Calculations on a Ga atom (bonded to 4 O; 3.89 Å from the defect) at interstitial H (charge -1; as a hydroxyl; nearest metals Ga at 2.4 Å, Zn at 2.5 Å, Zn at 2.5 Å, In at 2.6 Å and In at 3.1 Å) in low-density a-InGaZnO₄ model with ρ = 5.24 g·cm⁻³ with r2SCAN meta-GGA (remark: not checked against measurements; a learned potential made the glass; metals trap two of the electrons, and in HSE06 such forms are almost never as stable as charge +1; includes a lasting rearrangement of the glass; without the cell's charged background, about 0.2 eV higher per unit of positive charge; with the core hole its sign may differ) yield an initial-state ΔBE(Ga 1s) vs. the Ga mean in the defect-free film of -0.21 eV and an initial-state ΔBE(Ga 1s) vs. the same atom without the defect of -0.20 eV.